Simulation summary

Mg7Ti in No. 225 was studied in DFT (r2SCAN), where its magnetic moment equals 0.0 μB/atom.
Within DFT (r2SCAN), Sm3OsO7 in No. 63 is found to have a mean Bader charge (Sm) of 2.21 e, a mean Bader charge (Os) of 2.35 e and a mean Bader charge (O) of -1.28 e.
CsRbCuAs in No. 40 was studied in r²SCAN+rVV10, where its electrons per atom (filled shells, Cs 5p) equals 5.9, its band centre from the valence band top (filled shells, Cs 5p) equals -9.77 eV, its electrons per atom (filled shells, Rb 4p) equals 6.0, its band centre from the valence band top (filled shells, Rb 4p) equals -12.62 eV, its electrons per atom (filled shells, Cu 3d) equals 9.8 and its band centre from the valence band top (filled shells, Cu 3d) equals -2.03 eV.
GeSi2S6 in C2/c was studied in r²SCAN shifted to the HSE06 gap, where its refractive index at long wavelengths equals 2.31, its electronic permittivity equals 5.32, its refractive index at 589 nm equals 2.42, its birefringence at long wavelengths equals 0.092, its birefringence at 589 nm equals 0.110 and its Abbe number equals 16.
Within DFT (r2SCAN), Sc8Ni2In in No. 12 is found to have a states at the Fermi level per eV per atom of its element (Sc 3d) of 0.78, a states at the Fermi level per eV per atom of its element (Ni 3d) of 0.23, a states at the Fermi level per eV per atom of its element (In 5s) of 0.023 and a states at the Fermi level per eV per atom of its element (In 5p) of 0.23.
Ba3Cr2ZrO9 in No. 5 was studied in r²SCAN+U, where its energy above hull equals 67 meV/atom and its density equals 6.42 g/cm³.
Within DFT (r2SCAN), double perovskite Sr2InReO6 is found to have a quadrupole coupling size (In) of 102 MHz, a highest NQR line (In) of 16.9 MHz, a field gradient Vzz (Re) of -17.3 ×10²¹ V/m², a field gradient's asymmetry (Re) of 0.22, a quadrupole coupling size (Re) of 810 MHz and a highest NQR line (Re) of 241 MHz.
La2Rh4ZnSn3 in No. 115 was studied in DFT (r2SCAN), where its formation energy equals -0.8 eV/atom.
MgPdGa5 in No. 123 was studied in DFT (r2SCAN), where its reflectance (450 nm) equals 76 %, its reflectance (550 nm) equals 72 %, its reflectance (633 nm) equals 77 % and its reflectance (650 nm) equals 77 %.
V2Mo in No. 139 was studied in DFT (r2SCAN), where its interband ε2 (3 eV) equals 21 and its interband ε2 (5 eV) equals 14.
Within DFT (r2SCAN), Ag4S2F3 in No. 15 is found to have a nearest neighbours (S–S) of 2.05 Å and a nearest neighbours (Ag–F) of 2.29 Å.
SmHoBr3 in No. 12 was studied in r²SCAN+rVV10, where its hole mass (along b) equals 1.4 m_e and its hole mass (along a) equals 3.8 m_e.
Within DFT (r2SCAN), Sc6Ni2Si in No. 71 is found to have an interband ε2 (0.5 eV) of 74, an interband ε2 (0.75 eV) of 48, an interband ε2 (1 eV) of 36, an interband ε2 (1.25 eV) of 30, an interband ε2 (1.5 eV) of 24 and an interband ε2 (2 eV) of 17.
Within DFT (r2SCAN), TaNi4B2 in No. 65 is found to have a resistivity times mean free path along worst axis of 8.85 ×10⁻¹⁶ Ω m² and a spin polarisation of current of 5 %.
Within r²SCAN+rVV10, the 197Au Mössbauer parameters of SrEuAuSb in No. 216 is found to have a quadrupole splitting (Au) of 0.00 mm/s.
Mg3Pd12Al in No. 123 was studied in DFT (r2SCAN), where its field gradient Vzz (Al) equals -0.37 ×10²¹ V/m², its field gradient's asymmetry (Al) equals 0.00, its quadrupole coupling size (Al) equals 1.30 MHz and its highest NQR line (Al) equals 0.389 MHz.
Mg14MnAl in No. 38 was studied in DFT (r2SCAN), where its plasma frequency equals 5.01 eV, its rms Fermi velocity equals 7.16 ×10⁵ m/s, its resistivity times mean free path equals 15.3 ×10⁻¹⁶ Ω m², its lowest plasma frequency equals 4.76 eV, its highest plasma frequency equals 5.15 eV and its resistivity times mean free path along best axis equals 14.4 ×10⁻¹⁶ Ω m².
Ni3Au2In2 in No. 166 was studied in DFT (r2SCAN), where its colour CIELAB (L*) equals 74, its colour CIELAB (a*) equals 10, its colour CIELAB (b*) equals -2 and its colour CIELAB (C*) equals 10.
Within r²SCAN shifted to the HSE06 gap+SOC, Sr2ZnBiN in No. 11 is found to have a refractive index at long wavelengths of 3.13, an electronic permittivity of 9.78, a refractive index at 589 nm of 3.93, a birefringence at long wavelengths of 0.732, a birefringence at 589 nm of 0.499 and an onset of direct absorption at 1 per μm of 0.88 eV.
Within DFT (r2SCAN), TiCr2B4 in Immm is found to have an interband ε2 (0.5 eV) of 77, an interband ε2 (0.75 eV) of 46, an interband ε2 (1 eV) of 40, an interband ε2 (1.25 eV) of 34, an interband ε2 (1.5 eV) of 29 and an interband ε2 (2 eV) of 21.
double perovskite Ba2YBiO6 in Fm-3m was studied in GW (G0W0 from r²SCAN), where its calculated band gap equals 4.3 eV.
ZnFeCrO4 in Imma was studied in r²SCAN+U, where its elastic constant (C11) equals 309 GPa, its elastic constant (C12) equals 112 GPa, its elastic constant (C13) equals 152 GPa, its elastic constant (C22) equals 319 GPa, its elastic constant (C23) equals 151 GPa and its elastic constant (C33) equals 263 GPa.
Within r²SCAN+rVV10, Sn4SbSe7 in No. 8 is found to have a plasma frequency of 1.29 eV, a rms Fermi velocity of 2.41 ×10⁵ m/s, a resistivity times mean free path of 75.7 ×10⁻¹⁶ Ω m², a lowest plasma frequency of 0.76 eV, a highest plasma frequency of 1.70 eV and a resistivity times mean free path along best axis of 46.0 ×10⁻¹⁶ Ω m².
Ba4Hf3O10 in No. 139 was studied in DFT (r2SCAN), where its electrons per atom (filled shells, Ba 5p) equals 5.9, its band centre from the valence band top (filled shells, Ba 5p) equals -10.58 eV, its electrons per atom (filled shells, Hf 5d) equals 1.8, its band centre from the valence band top (filled shells, Hf 5d) equals -2.65 eV, its electrons per atom (filled shells, O 2p) equals 5.1 and its band centre from the valence band top (filled shells, O 2p) equals -1.57 eV.